Computed values

LDA gives rhombohedral perovskite LaGaO$_3$ an energy of formation of -2.98 eV/atom. r²SCAN+D3(BJ) gives scandium cadmium silicide (Sc$_6$Cd$_5$Si) [Cmmm] an energy of formation of -0.41 eV/atom.